Simulation summary

According to r2SCAN+rVV10 with HSE06 band edges, a film of TiSi2(010) (Cmcm) on TeO2(100) (remark: this method failed a lab check: a barrier's change between two metals on one substrate) has an electron barrier of 1.46 eV and a hole barrier of 2.67 eV.
According to r2SCAN with HSE06 band edges, a Ta3Ni/a-HfSiO4 stack (remark: a learned potential made the glass; doubtful) has a hole barrier of 4.512 eV.
At the r2SCAN+rVV10 level, C2 Ni5Ge3(001) on P63/mmc WS2(0001) (remark: this method failed a lab check: work of separation) shows a work of separation of 0.94 J/m².
At the r²SCAN level, MgAu in contact with InAlAs2(110) shows an interface energy of 0.60 J/m².
According to r2SCAN+rVV10, a SiC2N4(100)/SiO2(001) (I-42d) stack has a shortest distance across of 1.62 Å and an interface dipole of -1.99 eV.
According to r2SCAN+rVV10, Amm2 La4O4Se3(010) on Pnnm In4Te3(010) has a work of separation of 0.78 J/m², a shortest distance across of 2.52 Å and an interface dipole of -1.87 eV.
At the r²SCAN level, α-FeSi2 in contact with InAs(110) shows an interface energy of 1.75 J/m².
At the r2SCAN+rVV10 level, Rh(001) on CaO(001) (rock salt structure) (remark: this method failed a lab check: a work of adhesion's change between two substrates) shows a work of separation of 1.18 J/m², a work of adhesion (at most twice the metal's surface energy) of 1.18 J/m² and a contact angle of 128 degrees.
According to dielectric-dependent PBE0, a-Ba0.9Mg0.1O deposited on GaN (remark: a learned potential made the glass) has a computed insulator gap of 3.806 eV.
According to r2SCAN+rVV10 with HSE06 band edges, a film of Ti(10-11) on VFeSb(110) (remark: this method failed a lab check: a barrier's change between two metals on one substrate) has an electron barrier of 0.59 eV and a hole barrier of 0.85 eV.
At the r2SCAN+rVV10 level, a Te(10-10)/MgCl2(0001) stack shows a work of separation of 0.16 J/m², a shortest distance across of 3.54 Å and an interface dipole of 0.10 eV.
According to r2SCAN+rVV10 with HSE06 band edges, an InGaO3(0001)/Bi2O2Se(112) junction has a valence offset (film less substrate) of -1.96 eV.